Compound & Case & Method & KE(defect N)/KE(mode) & Mode KE fraction on one Ga at 1.93 Å from defect N (max. of 3 values) & Fraction of the mode's kinetic energy on a Ga atom 1.93 Å from the defect's N atom (2nd largest fraction among 3 such atoms) & Fraction of the mode's kinetic energy on a Ga atom 1.93 Å from the defect's N atom (3rd largest fraction among 3 such atoms) & Angle between ⟨111⟩ and the displacement of the defect N atom [deg] \\
\hline
GaAs (gallium arsenide) & N-vacancy pair (N$_\text{As}$–V$_\text{Ga}$), charge -3, C3v symmetry, local vibrational mode: the 2nd highest of 2 & r2SCAN & 0.38 & 0.18 & 0.18 & 0.18 & 0 \\